an O vacancy near the interface of amorphous HfO2 on amorphous InGaZnO4, 0.0 Å into the amorphous HfO2 from interface 1, at a site bonded to 2 Hf + 1 In + 1 Zn | hybrid DFT (HSE06) (remark: one site in one model; shallow levels aren't counted; includes a wider rearrangement of the stack; a lower structure may be missing) | only stable charge state within the gap of amorphous InGaZnO₄: 2 e
O vacancy with added Cl near the amorphous Al₂O₃/amorphous InGaZnO₄ interface, at a depth of 1.5 Å in amorphous InGaZnO₄ from interface 1 | hybrid DFT (HSE06) (remark: one site in one model; shallow levels aren't counted) | only stable charge state within the gap of amorphous InGaZnO₄: 1 e
defect complex of W_Ga and H near the interface of amorphous SiO₂ on amorphous InGaZnO₄, at a depth of 2.7 Å in amorphous InGaZnO₄ from interface 1 | hybrid DFT (HSE06) (remark: one site in one model; shallow levels aren't counted; the passivant doesn't stay bonded at the defect; includes a wider rearrangement of the stack; its depth differs with its charge) | only stable charge state within the gap of amorphous InGaZnO₄: 4 e